Q: What does ωB97M-V//ωB97X-D3(BJ) give for the post-reaction complex of the ligand exchange Ti(CH3)2Cl2 + Al(CH3)3 → Ti(CH3)3Cl + Al(CH3)2Cl in the gas phase (calculated as a singlet) (remark: not checked against measurements)?
A: The H_rel (298 K, separated reactants as zero) is -60.2 kJ/mol.

Task: estimate the RPBE//rev-vdW-DF2 result for O2 adsorbed on Rh(211) precovered with 1.7 hfac per nm² (1.78 nm² cell, hfac: hexafluoroacetylacetonate) (remark: the same calculation in rev-vdW-DF2 missed its lab check on clean surfaces; the layer has a lower arrangement that the search missed; the search may have missed a lower arrangement of the layer).
Answer: adsorbate binding energy (negative = attractive) -1.25 eV

Q: What does RPBE at r²SCAN's lattice give for a S antisite on the Zn site in zinc-blende ZnS (F-43m) (charge +2, Cs symmetry, local vibrational mode: the highest of 3 found about its light atoms, mainly a stretch of S-S) (remark: the structure may be metastable in r2SCAN; the ground state's spin is unsure; the defect has a further local mode, which wasn't calculated)?
A: The vibrational wavenumber in the harmonic approximation using a cell with 64 sites and a single k point is 519 cm⁻¹.

Task: estimate the LAK on r²SCAN geometries result for a Zn atom (bonded to 4 O at 1.92 to 2.18 Å) in amorphous In-Ga-Zn oxide (In:Ga:Zn = 1:3:6) (defect-free, quenched sample 6) (remark: such values missed their lab check; a learned potential made the glass).
Answer: ⁶⁷Zn quadrupolar coupling constant C_Q 24.8 MHz

Q: What does HSE06 ΔSCF on r²SCAN geometries give for a Ga atom (neighbours O at 1.82, 1.84, 1.90 and 1.95 Å; nearest metal Ga at 3.06 Å; 2.1 Å from the defect) at an O vacancy (charge +2; the missing O was bonded to 2 Ga and 1 Zn; nearest metals Zn at 2.1 Å, Ga at 2.1 Å, Ga at 2.5 Å, Ga at 3.1 Å and Ga at 3.7 Å) in amorphous ternary oxide containing gallium and zinc in a mole ratio of 1 to 1 (remark: not checked against measurements; a learned potential made the glass; includes a lasting rearrangement of the glass; without the cell's charged background, about 0.2 eV higher per unit of positive charge)?
A: The core-electron binding energy shift ΔCEBE of Ga 2p from the Ga mean in the defect-free film is 0.72 eV.

Task: estimate the HSE06 result for a defect pair of a substitutional Fe impurity at the Ga site and a substitutional Mg impurity at the Ga site in monoclinic Ga2O3 (charge 0, spin 2, on the Ga site with 6 O at a mean 2.00 Å and the Ga site with 6 O at a mean 2.00 Å, about C1 symmetry, nucleus: Mg with 6 O at 1.99 to 2.16 Å, part of the defect, 3.05 Å from the atom with the most spin) (remark: the isotropic part lacks core polarization).
Answer: principal value of A(²⁵Mg) with the lowest magnitude -0.38 MHz, intermediate-magnitude principal value of the ²⁵Mg hyperfine tensor -0.39 MHz and principal value of A(²⁵Mg) with the greatest magnitude -0.98 MHz

Q: What does r²SCAN+rVV10 give for a single Pt adatom on W(110) under 1.5% of biaxial tension?
A: The distance to the closest W atom at the transition state for the easiest surface hop is 2.46 angstrom, the adatom height at the transition state of the easiest hop, relative to the clean surface's outermost atom is 1.97 angstrom, the Bader charge at the transition state for the most favourable hop is -0.78 e and the magnitude of the adatom's Hirshfeld spin moment at the transition state of the lowest-barrier hop is 0.00 Bohr magnetons.

Q: What does PBEsol on rescaled r²SCAN geometries give for the V_N–Cl complex in hexagonal TaN (P-6m2) (remark: not checked against measurements; the small cell strains the interstitial, raising its energy)?
A: The log10 of the vacancy concentration per host atom required to trap 50% of the Cl at 100 °C is -115.0, the log10 of the vacancy concentration per host atom required to trap 50% of the Cl at 400 °C is -63.5 and the log10 of the vacancy concentration per host atom required to trap 50% of the Cl at 800 °C is -39.7.

Task: estimate the r²SCAN with HSE06 band edges result for a substitutional Sn impurity at the Mg site in orthorhombic MgZnO2 (Pmc2_1) (ordered alloy, under the most favorable growth conditions for the defect, Δμ_Sn = 0 eV and Δμ_Mg = -3.09 eV relative to the elemental phases) (remark: the host itself is unstable; the chemical potentials are unsure; not checked against measurements).
Answer: formation energy (charge +1, Fermi level at VBM) -1.65 eV and formation energy (charge 0, Fermi level at VBM) 1.30 eV

Q: What does rev-vdW-DF2 give for the band of the N-C stretch of CH2 bonded to C and N (mixed with the rock of CH3 bonded to C; the 2nd highest in wavenumber of 4 such; one mode per cell) at the reacting site after the step Hf(NEtMe)4 → Hf(NEtMe)3* + NEtMe* on adsorbate-free β-Si3N4(0001) surface (computational cell 1.5 nm² in area) (remark: the product may have lower forms)?
A: The avg. bond length (stretching bonds) is 1.512 angstrom.

Q: What does r²SCAN+rVV10 give for the etch step (*Ge)2(*GeH)Ge(OH) + HF(g) → (*Ge)2GeF(OH) + *GeH2 (HF breaking the Ge-Ge dimer bond) on (100) face of germanium in the 2×1 reconstruction, with each dimer passivated by one OH and one H and OH confined to one side of the row (the Ge whose 2.51 Å bond is severed, initially bonded to O (1.80 Å) and Ge (2.44, 2.45, 2.51 Å), simulation cell of 1.28 nm²) (remark: not checked against measurements)?
A: The energy change on adsorption of the intact reactant (negative if bound) is -0.82 eV and the reaction energy from separated reactants to product is -0.59 eV.

Task: estimate the HSE06-D3(BJ)//r²SCAN+rVV10 result for the etch step (*Si)2(*SiH)SnH + H(g) → (*Si)(*SiH)SnH2 + *Si• (H• breaking the Sn-Si back bond, from the Sn side; Sn in place of the reacting Si atom) on hydrogen-passivated Si(100)-2×1 surface with one hydrogen atom on each dimer atom (simulation box with 1.18 nm² in-plane area) (remark: its k-points omit Γ, so the gap may be too wide).
Answer: calculated initial thin-slab band gap including surface states 2.08 eV, pre-reaction highest occupied energy level of the slab with respect to vacuum -5.39 eV, slab conduction band minimum (CBM) including surface states, relative to vacuum, before reaction -3.31 eV and calculated thin-slab energy gap with the products still on the surface, taking surface states into account 1.07 eV

Task: estimate the ωB97M-V/SMD//B3LYP-D4 result for the reaction of F⁻ with SiF3-C6H5 in water that breaks the Si-C bond (cluster model of an as-made or post-plasma low-k film) (associative pathway, 3 additional explicit waters, etchant concentration 1 mol/L) (remark: this method missed its lab check).
Answer: relative electronic energy of the first intermediate (adduct, separated reactants = 0) -94.4 kJ/mol, Eel(TS2, Si–O forming) − Eel(separated reactants) -69.0 kJ/mol, INT2 (adduct) electronic energy relative to infinitely separated reactants -88.6 kJ/mol, ΔEel(TS3, Si–C cleavage + H transfer) vs. separated reactants 25.1 kJ/mol and E_elec(PC) rel. to isolated reactants -196.2 kJ/mol

Q: What does LAK on r²SCAN geometries give for an H atom (of a hydroxyl; nearest O at 0.967 and 2.35 Å; its O has In at 2.20 Å (which has 6 O), In at 2.20 Å (5 O), In at 2.48 Å (4 O)) at interstitial H (charge -1; as a hydroxyl; nearest metals In at 2.5 Å, In at 2.5 Å, Zn at 2.9 Å, In at 2.9 Å and Zn at 3.0 Å) in amorphous In-Ga-Zn oxide (In:Ga:Zn = 2:1:3) (remark: such values missed their lab check, which had only other elements; a learned potential made the glass; metals trap two of the electrons, and in HSE06 such forms are almost never as stable as charge +1; includes a lasting rearrangement of the glass)?
A: The ²H C_Q is 0.302 MHz and the EFG asymmetry parameter η is 0.05.

Q: What does r2SCAN give for an O atom (neighbours Zn at 1.91 Å (which has 3 O), Ga at 2.00 Å (5 O), In at 2.20 Å (7 O), In at 2.55 Å (5 O); 2.71 Å from the defect) at an O vacancy with one H 2.5 Å away (charge -1; as H on metal; the missing O was bonded to 3 In; the metals nearest to the vacant site are In at 1.9 Å, In at 2.2 Å, In at 2.4 Å, In at 2.5 Å and Ga at 3.6 Å) in amorphous In-Ga-Zn-O (In:Ga:Zn = 5:1:6) (remark: not checked against measurements; a learned potential made the glass; it may ionize in a larger cell; metals trap two of the electrons, and in HSE06 such forms are almost never as stable as charge +1; includes a lasting rearrangement of the glass; without the cell's charged background, about 0.2 eV higher per unit of positive charge; with the core hole its sign may differ)?
A: The initial-state contribution to the O 1s binding energy shift from the average over O atoms in the defect-free film is 0.19 eV and the initial-state chemical shift of the O 1s XPS binding energy from the same atom's defect-free value is 0.31 eV.

Task: estimate the RPBE on r²SCAN geometries result for Na on Mo's site in Mo3Si (Pm-3n) (rich limits set by the pure elements or spontaneous vacancies, ignoring other compounds) (remark: not checked against measurements).
Answer: defect formation energy of dissolved Na, Mo-rich chemical potentials, bulk Na reference 3.45 eV and defect formation energy of dissolved Na, Si-rich chemical potentials, bulk Na reference 3.04 eV